| formula | system | functional | remark | result |
|---|---|---|---|---|
| a-Al2O3 (7.2 OH/nm²) | surface O atom (bonded to 3 Al, and to In of the adsorbate; 1.8 Å below the adsorbate-free surface's top heavy atom) beside intact adsorbed InCl3, adsorbed at a surface density of 0.90 × 10¹⁴ per cm² | PBEsol ΔSCF on r2SCAN+rVV10 geometries | its lab check passed, but had no case like this; one small patch, and a learned potential made the glass; the surface is metastable, as it has a lower form; a bond of the surface opens | O 1s core ionization energy (relative to the vacuum level of the surface with no adsorbate, calibrated using one experimental peak) 535.98 eV; O 1s core-level shift with respect to the substrate line -0.06 eV |
| dried amorphous SiO2, with strained, exposed Si and 1.4 free OH per nm² | O atom (in C3H9HfO3; bonded to C and Hf; accepting an H bond from O; one of 2 alike) of reacted Hf(OMe)4 (split into C3H9HfO3 (on O and Si) and CH3O (on Si)), coverage 0.69 per nm² | PBEsol ΔSCF on r2SCAN+rVV10 geometries | its lab check passed, but had no case like this; one small patch, and a learned potential made the glass; the surface is metastable, as it has a lower form; other products may be lower | O 1s core ionization energy (relative to the vacuum level of the surface with no adsorbate, calibrated using one experimental peak) 536.69 eV; O 1s core-level shift with respect to the substrate line -1.49 eV |
| fluorinated monoclinic HfO2(-111) surface (18.3 F/nm²) | O atom (bonded to H and C, and to Hf of the surface; donating an H bond to F) of intact adsorbed EtOH, adsorbed at a surface density of 0.76 × 10¹⁴ per cm² | r2SCAN ΔSCF on r2SCAN+rVV10 geometries | its lab check passed, but had no case like this; the surface is metastable, as it has a lower form; a bond of the surface opens | O 1s core ionization energy (relative to the vacuum level of the surface with no adsorbate, calibrated using one experimental peak) 539.78 eV; O 1s core-level shift with respect to the substrate line 1.94 eV; O 1s CLS in the initial-state approximation, relative to the substrate peak 0.61 eV; O 1s final-state shift vs. the substrate line 1.33 eV |